DFT results

With GGA-PBE, we obtain for Sr3Ca4La (space group Im-3m, cubic) a DOS near EF (about ±0.4 eV) of 1.337 states/eV per atom, a G_VRH of 10.30 GPa, a Hill-averaged Young's modulus of 26.15 GPa and a mixing enthalpy with respect to Pm-3m SrCa and Pm-3m CaLa of 14.71 meV/atom.
Calculations on L12 MgAg3 (space group Pm-3m) with revPBE yield a DOS near EF (about ±0.2 eV) of 0.282 states/eV per atom and an average Fermi velocity of 12.72 10⁵ m/s.